Computed values

At the Boltzmann equation in PBEsol level, Na4P2S6 (space group C2/m) (temperature: 300) shows a mean phonon contribution to the thermal conductivity κ<sub>ph</sub> (300 K, PBEsol) of 1.07 W m⁻¹ K⁻¹.
At the Boltzmann equation in PBEsol level, V<sub>2</sub>ZrSrO<sub>8</sub> (space group I-4, tetragonal) (temperature: 300) shows a mean phonon contribution to the thermal conductivity κ<sub>ph</sub> (300 K, PBEsol) of 2.46 W m⁻¹ K⁻¹.
According to Boltzmann equation in PBEsol, hexagonal La2O2S (space group P-3m1) has a mean phonon contribution to the thermal conductivity κ<sub>ph</sub> (300 K, PBEsol) of 11.0 W m⁻¹ K⁻¹. In experiments on La2O2S (P-3m1), the thermal conductivity is 0.05 W/(cm K) (hexagonal, single crystal).
At the Boltzmann equation in PBEsol level, monoclinic ZrO2 (space group P21/c) (temperature: 300) shows a mean phonon contribution to the thermal conductivity κ<sub>ph</sub> (300 K, PBEsol) of 10.08 W m⁻¹ K⁻¹. Experiment gives it a thermal conductivity of 7.1 W/(m K) (monoclinic, ceramic, 298 K).
At the Boltzmann equation in PBEsol level, La2CoGaO6 (space group R-3) (temperature: 300) shows a mean phonon contribution to the thermal conductivity κ<sub>ph</sub> (300 K, PBEsol) of 2.06 W m⁻¹ K⁻¹.
According to Boltzmann equation in PBEsol, TaCoSr<sub>2</sub>O<sub>6</sub> (space group Fm-3m, cubic) has a mean phonon contribution to the thermal conductivity κ<sub>ph</sub> (300 K, PBEsol) of 5.55 W m⁻¹ K⁻¹.